First-principles data

N1 Nb2 in P3̄1m, Mo in solid solution, rich limits set by the pure elements or spontaneous vacancies, ignoring other compounds by optB86b-vdW on r2SCAN geometries (remark: the same calculation in r2SCAN missed its lab check; this route is in doubt) → equilibrium activation energy of diffusion by Nb vacancies, from its most stable site (Nb-rich) 6.14 eV, equilibrium activation energy of diffusion by Nb vacancies, from its most stable site (N-rich) 4.56 eV
N3 Nb4 in I4/mmm, Co in solid solution, rich limits set by the pure elements or spontaneous vacancies, ignoring other compounds by DFT-r2SCAN (remark: this method missed its lab check; this route is in doubt) → equilibrium activation energy of diffusion by Nb vacancies, from its most stable site (Nb-rich) 4.95 eV, equilibrium activation energy of diffusion by Nb vacancies, from its most stable site (N-rich) 3.32 eV